Computed values

Within r2SCAN, Pd5Cd2Tl (space group I4/mmm) is found to have a bulk modulus B of 137 GPa. Within r2SCAN, La23PtAl72 (space group P-6m2) is found to have a mass density of 4.17 g/cm³, a decomposition energy ΔE_d (compound minus competing phases) of 58 meV/atom, an energy of cohesion of 4.13 eV per atom and a Fermi-level density of states of 0.36 per eV per atom.